Simulation summary

Task: estimate the TASK result for substitutional carbon on the silicon site in the vicinity of the polar-face 4H-SiC/SiO2 interface (4.9 Å deep in a-SiO2 on Si-face 4H-SiC (0001), interface 1, 4 O neighbours) (remark: one site in one model; shallow levels aren't counted).
Answer: energetically favoured defect charge q throughout the energy gap of 4H-SiC 0.00 e